First-principles data

- Pt₂Cu(102) [Pnma]: r2SCAN meta-GGA (remark: on (102), S next to Pt, H to Cu and Pt) dissociative chemisorption energy of H₂S with fragments on neighbouring sites at the r²SCAN level -1.79 eV
- AgHg₃Cl₈ [P1̄]: r2SCAN+rVV10 largest atomic magnetic moment 0.37 μB, saturation magnetic polarisation Js 0.00 T, energy gain of the FM state over the most stable alternative spin configuration -14 meV per magnetic atom
- LaPdCd [P6̄2m]: r2SCAN meta-GGA theoretical band gap Eg 0.00 eV
- Lu₃Ir [Pnma]: r2SCAN+rVV10 elongation of the Wulff shape 1.01, Wulff shape flatness 1.04, surface area fraction of the dominant form on the equilibrium crystal shape 20 %, mean surface energy of the equilibrium morphology 1.47 J/m2, E_f of a 5 nm nanoparticle -0.370 eV atom⁻¹, degree of sphericity of the equilibrium crystal habit 0.97
- LiHf₃As₄ [P2/c]: r2SCAN meta-GGA elongation of the Wulff shape 1, Wulff shape flatness 1.01, mean surface energy of the equilibrium morphology 0.73 J/m2, E_f of a 5 nm nanoparticle -0.941 eV atom⁻¹, degree of sphericity of the equilibrium crystal habit 0.82
- AgCuIn₂Sn₂S₈ [Imm2]: r2SCAN meta-GGA elastic shear modulus 28 GPa, elastic modulus 75 GPa
- Ag₂HgSiTe₄(001) [I4̄2m]: r2SCAN+rVV10 (remark: about 0.4 eV more on a face of like energy) EA (semi-local DFT) 4.53 eV, depth of the valence band maximum below the vacuum level in semilocal DFT 4.75 eV
- CsPd4Bi12 [Im-3]: r2SCAN+rVV10 bulk elastic modulus 67 GPa